DFT results

Within DFT-HSE06, calcium zinc oxide (CaZn4O5) (space group P3m1, #156) is found to have a lattice thermal conductivity in its best direction at 300 K by the Boltzmann equation in HSE06 of 17.98 W/(m K).

Al2Ge2O7 (space group C2/c) (temperature: 300) was studied in DFT-HSE06, where its lattice thermal conductivity in its best direction at 300 K by the Boltzmann equation in HSE06 equals 13.33 W/(m K), its mean lattice thermal conductivity with one isotope of each element at 300 K by the Boltzmann equation in HSE06 equals 13.07 W/(m K), its share of the heat-carrying phonons' scattering that is by four-phonon collisions at 300 K by the Boltzmann equation in HSE06 equals 8.4 %, its free path beyond which half of the heat is carried at 300 K by the Boltzmann equation in HSE06 equals 115.7 nm, its lattice thermal conductivity along a at 300 K by the Boltzmann equation in HSE06 equals 12.95 W/(m K) and its lattice thermal conductivity along b at 300 K by the Boltzmann equation in HSE06 equals 13.14 W/(m K).

copper zinc vanadium oxide (Cu3ZnV4O14) (space group P1, #1) (temperature: 300) was studied in DFT-HSE06 (remark: without scattering by spins), where its lattice thermal conductivity in its best direction at 300 K by the Boltzmann equation in HSE06 equals 2.31 W/(m K), its mean lattice thermal conductivity with one isotope of each element at 300 K by the Boltzmann equation in HSE06 equals 1.79 W/(m K), its lattice thermal conductivity along a at 300 K by the Boltzmann equation in HSE06 equals 1.73 W/(m K), its lattice thermal conductivity along b at 300 K by the Boltzmann equation in HSE06 equals 1.63 W/(m K) and its lattice thermal conductivity along c at 300 K by the Boltzmann equation in HSE06 equals 2.29 W/(m K).

Within DFT-HSE06, ScAlCO (space group R-3m) (temperature: 300, grain: 20) is found to have a lattice thermal conductivity in its best direction at 300 K by the Boltzmann equation in HSE06 of 20.77 W/(m K), a mean lattice thermal conductivity with one isotope of each element at 300 K by the Boltzmann equation in HSE06 of 19.75 W/(m K), a share of the heat-carrying phonons' scattering that is by four-phonon collisions at 300 K by the Boltzmann equation in HSE06 of 3.9 %, a free path beyond which half of the heat is carried at 300 K by the Boltzmann equation in HSE06 of 58.1 nm, a lattice thermal conductivity along a at 300 K by the Boltzmann equation in HSE06 of 20.77 W/(m K) and a lattice thermal conductivity along b at 300 K by the Boltzmann equation in HSE06 of 20.77 W/(m K).

Within DFT-HSE06, MgAl2SiN4 (space group Pmn21, #31) (temperature: 300) is found to have a lattice thermal conductivity in its best direction at 300 K by the Boltzmann equation in HSE06 of 105.66 W/(m K), a mean lattice thermal conductivity with one isotope of each element at 300 K by the Boltzmann equation in HSE06 of 107.01 W/(m K), a share of the heat-carrying phonons' scattering that is by four-phonon collisions at 300 K by the Boltzmann equation in HSE06 of 2.0 %, a free path beyond which half of the heat is carried at 300 K by the Boltzmann equation in HSE06 of 265.2 nm, a lattice thermal conductivity along a at 300 K by the Boltzmann equation in HSE06 of 101.72 W/(m K) and a lattice thermal conductivity along b at 300 K by the Boltzmann equation in HSE06 of 100.33 W/(m K).

Sr2Ge3O8 (space group P63mc, #186) was studied in DFT-HSE06, where its lattice thermal conductivity in its best direction at 300 K by the Boltzmann equation in HSE06 equals 3.70 W/(m K).

Within DFT-HSE06, M-type yttrium orthotantalate is found to have a lattice thermal conductivity in its best direction at 300 K by the Boltzmann equation in HSE06 of 6.46 W/(m K).

ordered Cd0.5Zn0.5Te (space group I-42d, #122) was studied in DFT-HSE06, where its lattice thermal conductivity in its best direction at 300 K by the Boltzmann equation in HSE06 equals 6.07 W/(m K).

Within DFT-HSE06, half-Heusler yttrium platinum antimonide is found to have a lattice thermal conductivity in its best direction at 300 K by the Boltzmann equation in HSE06 of 5.11 W/(m K) and a rise in the lattice thermal conductivity in HSE06 at 300 K with one isotope of each element of 0.41 %.

Within DFT-HSE06, orthorhombic lanthanum scandium oxide is found to have a lattice thermal conductivity in its best direction at 300 K by the Boltzmann equation in HSE06 of 5.40 W/(m K).

Within DFT-HSE06, CdTiO3 (space group Pna21) (temperature: 300) is found to have a lattice thermal conductivity in its best direction at 300 K by the Boltzmann equation in HSE06 of 3.50 W/(m K), a mean lattice thermal conductivity with one isotope of each element at 300 K by the Boltzmann equation in HSE06 of 3.18 W/(m K), a share of the heat-carrying phonons' scattering that is by four-phonon collisions at 300 K by the Boltzmann equation in HSE06 of 11.2 %, a free path beyond which half of the heat is carried at 300 K by the Boltzmann equation in HSE06 of 12.5 nm, a lattice thermal conductivity along a at 300 K by the Boltzmann equation in HSE06 of 3.50 W/(m K) and a lattice thermal conductivity along b at 300 K by the Boltzmann equation in HSE06 of 3.32 W/(m K).

manganese tantalum oxide (MnTaO4) (space group P-1, #2) (temperature: 300) was studied in DFT-HSE06 (remark: without scattering by spins), where its lattice thermal conductivity in its best direction at 300 K by the Boltzmann equation in HSE06 equals 10.54 W/(m K), its mean lattice thermal conductivity with one isotope of each element at 300 K by the Boltzmann equation in HSE06 equals 7.83 W/(m K), its lattice thermal conductivity along a at 300 K by the Boltzmann equation in HSE06 equals 8.34 W/(m K), its lattice thermal conductivity along b at 300 K by the Boltzmann equation in HSE06 equals 8.92 W/(m K) and its lattice thermal conductivity along c at 300 K by the Boltzmann equation in HSE06 equals 5.75 W/(m K).

calcium bismuth oxide (CaBi2O6) (space group P-31m, #162) (temperature: 300) was studied in DFT-HSE06, where its lattice thermal conductivity in its best direction at 300 K by the Boltzmann equation in HSE06 equals 8.04 W/(m K), its mean lattice thermal conductivity with one isotope of each element at 300 K by the Boltzmann equation in HSE06 equals 6.52 W/(m K), its share of the heat-carrying phonons' scattering that is by four-phonon collisions at 300 K by the Boltzmann equation in HSE06 equals 4.6 %, its free path beyond which half of the heat is carried at 300 K by the Boltzmann equation in HSE06 equals 34.6 nm, its lattice thermal conductivity along a at 300 K by the Boltzmann equation in HSE06 equals 8.04 W/(m K) and its lattice thermal conductivity along b at 300 K by the Boltzmann equation in HSE06 equals 8.04 W/(m K).

Ge5Te6 (space group P-31c, #163) (temperature: 300) was studied in DFT-HSE06 (remark: k-mesh untested), where its lattice thermal conductivity in its best direction at 300 K by the Boltzmann equation in HSE06 equals 0.53 W/(m K), its mean lattice thermal conductivity with one isotope of each element at 300 K by the Boltzmann equation in HSE06 equals 0.51 W/(m K), its lattice thermal conductivity along a at 300 K by the Boltzmann equation in HSE06 equals 0.53 W/(m K), its lattice thermal conductivity along b at 300 K by the Boltzmann equation in HSE06 equals 0.53 W/(m K) and its lattice thermal conductivity along c at 300 K by the Boltzmann equation in HSE06 equals 0.46 W/(m K).

Within DFT-HSE06, cristobalite-type boron arsenate (space group I-4, #82) (temperature: 300) is found to have a lattice thermal conductivity in its best direction at 300 K by the Boltzmann equation in HSE06 of 43.49 W/(m K), a mean lattice thermal conductivity with one isotope of each element at 300 K by the Boltzmann equation in HSE06 of 40.47 W/(m K), a share of the heat-carrying phonons' scattering that is by four-phonon collisions at 300 K by the Boltzmann equation in HSE06 of 12.7 %, a free path beyond which half of the heat is carried at 300 K by the Boltzmann equation in HSE06 of 74.7 nm, a lattice thermal conductivity along a at 300 K by the Boltzmann equation in HSE06 of 43.49 W/(m K) and a lattice thermal conductivity along b at 300 K by the Boltzmann equation in HSE06 of 43.49 W/(m K).

CuPt-ordered Ga0.5Al0.5As was studied in DFT-HSE06, where its lattice thermal conductivity in its best direction at 300 K by the Boltzmann equation in HSE06 equals 46.56 W/(m K).